Calculated properties

crystal & space group & system & theory & remark & result \\
\hline
Ba3CaMg5Bi6 & P31m & wavelength: 980, thickness: 1000, diameter: 20, bias: 1, gap: HSE06, bands: hse06 & AMSET (on HSE06's bands) & - & mobility of electrons in the photodiode 1222.1 cm²/(V s); mobility of holes in the photodiode 79.8 cm²/(V s) \\
RuAs$_4$ & #2 & wavelength: 980, thickness: 1000, diameter: 20, bias: 1, gap: HSE06, bands: hse06 & AMSET (on HSE06's bands) & - & mobility of electrons in the photodiode 312.3 cm²/(V s); mobility of holes in the photodiode 235.1 cm²/(V s) \\
ZrGeO$_4$ & #141 & wavelength: 193, thickness: 1200, diameter: 40, bias: 3, gap: HSE06, bands: semilocal & AMSET (on r2SCAN's bands) & - & mobility of electrons in the photodiode 49.3 cm²/(V s); mobility of holes in the photodiode 7.3 cm²/(V s) \\
perovskite SrHfS3 & Pnma & wavelength: 546, thickness: 2000, diameter: 80, bias: 5, gap: HSE06, bands: semilocal & AMSET (on r2SCAN's bands) & - & mobility of electrons in the photodiode 31.1 cm²/(V s); mobility of holes in the photodiode 24.6 cm²/(V s) \\
In$_2$Si$_2$O$_7$ & #14 & wavelength: 248, thickness: 2000, diameter: 80, bias: 5, gap: HSE06, bands: semilocal & AMSET (on r2SCAN's bands) & - & mobility of electrons in the photodiode 65.5 cm²/(V s); mobility of holes in the photodiode 1.6 cm²/(V s) \\
Cd2TeO5 & C2/c & wavelength: 355, thickness: 2000, diameter: 80, bias: 5, gap: HSE06, bands: semilocal & AMSET (on r2SCAN's bands) & - & mobility of electrons in the photodiode 87.0 cm²/(V s); mobility of holes in the photodiode 2.3 cm²/(V s) \\
LiBaYSe3 & Cmcm & - & AMSET (on r2SCAN's bands) & - & mobility of electrons in the photodiode 25.3 cm²/(V s); mobility of holes in the photodiode 12.3 cm²/(V s) \\
MgSiAs$_2$ & #112 & wavelength: 850, thickness: 600, diameter: 5, bias: 1.2, gap: HSE06, bands: hse06 & AMSET (on HSE06's bands) & - & mobility of electrons in the photodiode 801.5 cm²/(V s); mobility of holes in the photodiode 267.2 cm²/(V s) \\
TlSbO$_3$ & #182 & - & AMSET (on r2SCAN's bands) & - & mobility of electrons in the photodiode 4.4 cm²/(V s); mobility of holes in the photodiode 12.0 cm²/(V s) \\
NaLiZn$_4$In$_2$Te$_8$ & #6 & - & AMSET (on r2SCAN's bands) & - & mobility of electrons in the photodiode 269.7 cm²/(V s); mobility of holes in the photodiode 31.0 cm²/(V s) \\
TiSi$_{39}$C$_{40}$ & #8 & wavelength: 355, thickness: 2000, diameter: 80, bias: 5, gap: HSE06, bands: semilocal & AMSET (on r2SCAN's bands) & - & mobility of electrons in the photodiode 2205.5 cm²/(V s); mobility of holes in the photodiode 233.2 cm²/(V s) \\
LuYGaSbO$_7$ & #15 & wavelength: 248, thickness: 2000, diameter: 50, bias: 3, gap: HSE06, bands: semilocal, hole mobility: 2.5 & AMSET (on r2SCAN's bands) & with an input set by hand & mobility of electrons in the photodiode 80.5 cm²/(V s) \\
YSbO$_4$ & #13 & wavelength: 193, thickness: 1000, diameter: 30, bias: 2, gap: HSE06, bands: semilocal & AMSET (on r2SCAN's bands) & - & mobility of electrons in the photodiode 55.7 cm²/(V s); mobility of holes in the photodiode 2.8 cm²/(V s) \\
Tl$_4$Ge$_8$S$_3$ & #166 & wavelength: 850, thickness: 1500, diameter: 20, bias: 2, gap: G0W0, bands: hse06 & AMSET (on HSE06's bands) & - & mobility of electrons in the photodiode 569.0 cm²/(V s); mobility of holes in the photodiode 52.0 cm²/(V s) \\
RuTeSe & P213 & wavelength: 670, thickness: 2500, diameter: 30, bias: 5, gap: HSE06, bands: semilocal & AMSET (on r2SCAN's bands) & - & mobility of electrons in the photodiode 420.5 cm²/(V s); mobility of holes in the photodiode 34.8 cm²/(V s) \\
ZnBeO$_2$ & #92 & wavelength: 193, thickness: 1200, diameter: 40, bias: 3, gap: HSE06, bands: semilocal & AMSET (on r2SCAN's bands) & - & mobility of electrons in the photodiode 151.1 cm²/(V s); mobility of holes in the photodiode 10.6 cm²/(V s) \\
NaBiO$_2$ & #15 & wavelength: 430, thickness: 400, diameter: 20, bias: 0.8, gap: HSE06, bands: semilocal & AMSET (on r2SCAN's bands) & - & mobility of electrons in the photodiode 41.4 cm²/(V s); mobility of holes in the photodiode 13.5 cm²/(V s) \\
CdSe & #205 & wavelength: 630, thickness: 500, diameter: 5, bias: 0, gap: HSE06, bands: semilocal & AMSET (on r2SCAN's bands) & - & mobility of electrons in the photodiode 910.5 cm²/(V s); mobility of holes in the photodiode 24.1 cm²/(V s) \\
ZrTaN3 & R-3 & wavelength: 355, thickness: 2000, diameter: 80, bias: 5, gap: HSE06, bands: semilocal & AMSET (on r2SCAN's bands) & - & mobility of electrons in the photodiode 125.9 cm²/(V s); mobility of holes in the photodiode 57.8 cm²/(V s) \\
SrNdGaGeO$_6$ & #2 & wavelength: 248, thickness: 2000, diameter: 50, bias: 3, gap: G0W0, bands: semilocal & AMSET (on r2SCAN's bands) & - & mobility of electrons in the photodiode 114.3 cm²/(V s); mobility of holes in the photodiode 9.9 cm²/(V s) \\
InSbSe & #10 & wavelength: 980, thickness: 1000, diameter: 20, bias: 1, gap: HSE06, bands: hse06 & AMSET (on HSE06's bands) & - & mobility of electrons in the photodiode 380.0 cm²/(V s); mobility of holes in the photodiode 27.1 cm²/(V s) \\
Sr$_2$LaAlGe$_2$O$_9$ & #156 & wavelength: 248, thickness: 2000, diameter: 50, bias: 3, gap: G0W0, bands: semilocal & AMSET (on r2SCAN's bands) & - & mobility of electrons in the photodiode 157.8 cm²/(V s); mobility of holes in the photodiode 10.5 cm²/(V s) \\
HfSnO$_4$ & #13 & wavelength: 193, thickness: 2000, diameter: 80, bias: 5, gap: HSE06, bands: semilocal & AMSET (on r2SCAN's bands) & - & mobility of electrons in the photodiode 90.4 cm²/(V s); mobility of holes in the photodiode 6.1 cm²/(V s) \\
hexagonal BaAl2O4 & P63 & wavelength: 193, thickness: 2000, diameter: 50, bias: 3, gap: HSE06, bands: semilocal & AMSET (on r2SCAN's bands) & without piezoelectric scattering & mobility of electrons in the photodiode 15.6 cm²/(V s); mobility of holes in the photodiode 0.4 cm²/(V s) \\